| Formula | System | Theory | Remark | ¹¹⁵In C_Q [MHz] | Quadrupolar asymmetry parameter η_Q |
|---|---|---|---|---|---|
| low-density amorphous structure of InGaZnO4 at 5.53 grams per cubic centimetre | In atom (bonded to 4 O; 2.92 Å from the defect) at an O vacancy (charge 0; the missing O was bonded to 3 In and 1 Zn; nearest metals In at 1.7 Å, Zn at 2.0 Å, In at 2.5 Å, In at 2.9 Å and In at 2.9 Å) | DFT (r2SCAN) | such values missed their lab check, which had only other elements; a learned potential made the glass | 175 | 0.15 |